Computed values

Fe$_{2}$MnS$_{4}$Zn (I$\bar{4}$2m, #121) | DFT-r2SCAN (remark: the magnetic order is undecided) | maximum local magnetic moment: 4.04 Bohr magnetons | magnetization: 0.00 T
Cs$_{2}$NaP$_{7}$ (P1, #1) | HSEsol | calculated direct gap E$_{g}$^dir: 2.76 eV | density: 2.89 g/cc | E$_{hull}$ (compound itself excluded from the hull): 39 meV per atom
ilmenite-type sodium bismuthate(V) | DFT-HSE06 | calculated direct gap E$_{g}$^dir: 2.77 eV
YbLuGa4 (Pmma) | DFT-r2SCAN | heat of formation: -0.63 eV/atom
ordered W$_{0.5}$Mo$_{0.5}$Si$_{2}$ (P4/mmm, #123) | DFT-r2SCAN | heat of formation: -0.39 eV/atom
ClCsO$_{6}$Sb$_{4}$ (P6/mmm, #191) | r2SCAN+rVV10 | density: 4.59 g/cc | E$_{hull}$ (compound itself excluded from the hull): 76 meV per atom | cohesive energy E$_{c}$: 4.05 eV/atom
LaPdP (P63/mmc) | DFT-r2SCAN | density: 7.24 g/cc | E$_{hull}$ (compound itself excluded from the hull): -81 meV per atom | cohesive energy E$_{c}$: 5.25 eV/atom | density of states at the Fermi level: 0.16 per eV per atom
ZrMnFe4 (F-43m) | DFT-r2SCAN | mean atomic volume: 13.8 A^3/atom